DFT results

* BaRu2P2 (space group I4/mmm): r2SCAN phonon-limited resistivity at 300 K along the best direction in r2SCAN 18.32 μΩ cm, ratio of the highest to the lowest resistivity by direction in r2SCAN 1.65, phonon-limited resistivity at 77 K by Ziman's formula in r2SCAN 2.85 μΩ cm, rise of the phonon-limited resistivity with temperature at 300 K in r2SCAN 0.39 % per K, Drude lifetime of the electrons at 300 K in r2SCAN 20.7 fs, plasma energy in r2SCAN 3.35 eV
* tetragonal La6InGa intermetallic (space group P4/mmm, no. 123): PBEsol logarithmic mean energy of the phonons that couple 6.4 meV, London penetration depth without defects 84 nm, coherence length without defects 11 nm, spread of the superconducting gap over the Fermi surface 20 %, product of λ and the phonons' mean square energy 105 meV²
* trigonal InGaTeO6 (space group P312, no. 149): r2SCAN with spin-orbit coupling band gap with spin-orbit coupling in r2SCAN 2.31 eV
* tetragonal RhBe2 intermetallic (space group I4/mmm, no. 139): PBE formation energy -0.51 eV/atom
* CsBr4Cl (space group Cmcm): an independent-particle absorption spectrum (r2SCAN+rVV10, shifted to HSE06's gap) birefringence at 589 nm 0.913, refractive index at 589 nm 2.20, calculated height of the onset of absorption above the band gap 0.42 eV
* tetragonal Rb2SnTe5 (rubidium tin telluride) (space group I4/mcm, no. 140): PBE electron effective mass 0.47 m_e
* cubic Cs2AgLaCl6 (cesium silver lanthanum chloride) (space group Fm-3m, no. 225): HSE06 calculated band gap 5.19 eV
* tetragonal CsLuGaF7 (cesium lutetium gallium fluoride) (space group P4mm, no. 99): r2SCAN formation energy -3.46 eV/atom
* cubic Ni2ZnAl intermetallic (space group Fm-3m, no. 225): phonons alone in r2SCAN, at 300 K mean free path of electrons at 300 K in r2SCAN 14.8 nm
* cubic Na2TlBi intermetallic (space group Fm-3m, no. 225): r2SCAN electronic permittivity 40.72, lowest optical vibration 19 cm⁻¹, highest vibration at Γ, with the longitudinal shift 153 cm⁻¹, mean Born charge of Tl 4.03 e, largest principal refractive index 6.38
* BaCdSbP (space group I4/mmm): r2SCAN+rVV10 formation energy -0.78 eV/atom
* NaLiBa2F6 (space group Fm-3m): r2SCAN, of the electrons alone, at long wavelengths refractive index 1.562, birefringence 0.000